Computed values

Compound & Space group & Theory & Remark & Highest zone-center phonon frequency [cm-1] \\
\hline
SnBiSbTe₄ & P2/m & rVV10 & without LO-TO splitting & 143 \\
MgSi₂O₅ & Cmcm & PBEsol & without LO-TO splitting & 900 \\
Sr₂In₂O₅ & C2/m & PBEsol & without LO-TO splitting & 566 \\
BaSr₃Sb₂O & I4mm & PBEsol & without LO-TO splitting & 270 \\
CdSnZn₂Te₄ & I-4 & PBEsol & without LO-TO splitting & 178 \\
Cs2NaScH6 & Fm-3m & WC & without LO-TO splitting & 1322 \\
LaO₃ & Cmcm & PBEsol & without LO-TO splitting & 1216 \\
MgZr3Pt2PdAl2 & Amm2 & MACE-MPA-0 (machine-learned potential) & without LO-TO splitting & 315 \\
FeCo₃ & P-3m1 & r2SCAN & doubtful; without LO-TO splitting & 322 \\
SrZn₂Al₂ & I4/mmm & PBEsol & without LO-TO splitting & 255 \\
Ga3Al2P3Sb2 & Imm2 & PBEsol & without LO-TO splitting & 414 \\
quaternary Heusler CrFeCoGe & F-43m & PBEsol & without LO-TO splitting & 259 \\
Sr₅Ca₂ & C2/m & PET-OMAD-S (machine-learned potential) & without LO-TO splitting & 121 \\
TlMnVCl₆ & P312 & SevenNet-0 (machine-learned potential) & without LO-TO splitting & 257 \\
Mn₂Fe₂Co₃ & I4/mmm & PBEsol & without LO-TO splitting & 287 \\
Hf₂ZrTiN₄ & P3m1 & PET-OMAD-S (machine-learned potential) & without LO-TO splitting & 657 \\
MgTiAuAg & F-43m & PBEsol & without LO-TO splitting & 264 \\
BaMgAuAg & R3m & PBEsol & without LO-TO splitting & 250 \\
Sc₄Ir₃Ag & R-3m & PBEsol & without LO-TO splitting & 276 \\
TiTa₄Mn₅ & P4/mmm & r2SCAN & without LO-TO splitting & 341 \\
VMo & P4/nmm & PBEsol & without LO-TO splitting & 325 \\
B₅P₂AsSb₂ & R3m & PBEsol & without LO-TO splitting & 775 \\
Zr3FeCu & C2/m & PET-OMat-S (machine-learned potential) & doubtful; without LO-TO splitting & 260 \\
MgLaPd₄In₂ & R-3m & PET-OMAD-S (machine-learned potential) & without LO-TO splitting & 306 \\